When Pd on Si's site in diamond cubic Si (space group Fd-3m) (charge -1, spin 1/2, about C1 symmetry, nucleus: Si with 4 Si at 2.35 to 2.36 Å, 6.0 Å from the atom with the most spin) is calculated with DD-PBE0 on HSE06 geometries (remark: not the lowest state that a search found; the ground state is unsure), the Voronoi spin population of the atom is 0.032 electrons.